Calculated properties

We ran DFT-r2SCAN on Li3Mn4Fe2O12 (P-1) and found that its incompressibility is 135 GPa.
When Nb2AuAl3 (P63/mmc) is calculated with DFT-r2SCAN, the incompressibility is 166 GPa.
When CaHf15O31 (P1) is calculated with r2SCAN+rVV10, the incompressibility is 202 GPa.
When orthorhombic GeS (Pnma, No. 62) is calculated with r2SCAN+D4, the incompressibility is 28 GPa. Experimentally, it has a bulk modulus of 40.7 GPa (alpha-SnS type).
When Sc8ZrN6 (R-3, No. 148) is calculated with r2SCAN+rVV10, the incompressibility is 136 GPa.
When W5Mo7 (P2/m, No. 10) is calculated with DFT-r2SCAN, the incompressibility is 292 GPa.
We ran r2SCAN+U on Ni16TiSi15O48 (P1, No. 1) and found that its incompressibility is 124 GPa.
When ilmenite-type MnGeO3 (R-3, No. 148) is calculated with r2SCAN+U+rVV10, the incompressibility is 189 GPa.
We ran DFT-r2SCAN on AuBiAs (P213, No. 198) and found that its incompressibility is 84 GPa.
When Ba24Cr7O44(SeO4) (Cm, No. 8) is calculated with DFT-r2SCAN, the incompressibility is 37 GPa.
When LaIr5 (P6/mmm, No. 191) is calculated with DFT-PBEsol, the incompressibility is 247 GPa.
When double perovskite Sr2CuTeO6 is calculated with DFT-r2SCAN, the incompressibility is 133 GPa.
We ran DFT-r2SCAN on HfSi2 (Fddd, No. 70) and found that its incompressibility is 141 GPa.
When CaMn2F6 (P42/mnm, No. 136) is calculated with r2SCAN+rVV10, the incompressibility is 82 GPa.
We ran DFT-r2SCAN on Mg17Al11Si (Cm) and found that its incompressibility is 54 GPa.
When CaMg2Pt (Cmcm, No. 63) is calculated with DFT-r2SCAN, the incompressibility is 53 GPa.
When Th2Cu2In (Cmmm, No. 65) is calculated with DFT-r2SCAN, the incompressibility is 85 GPa.
We ran DFT-PBEsol on BiCd2O2(AsO4) (Cmc21, No. 36) and found that its incompressibility is 99 GPa.
We ran r2SCAN+rVV10 on orthorhombic InS (Pnnm) and found that its incompressibility is 35 GPa.
We ran DFT-r2SCAN on ordered Mg0.8Zn0.2Se (P21, No. 4) and found that its incompressibility is 52 GPa.
When Sc5Hf3N8 (R-3m) is calculated with DFT-PBEsol, the incompressibility is 238 GPa.
We ran DFT-r2SCAN on SrZn2 (Imma, No. 74) and found that its incompressibility is 40 GPa.
When ordered ScSe0.8S0.2 (R-3m, No. 166) is calculated with r2SCAN+rVV10, the incompressibility is 94 GPa.
We ran r2SCAN+rVV10 on Li2BaMg3 (P6/mmm, No. 191) and found that its incompressibility is 22 GPa.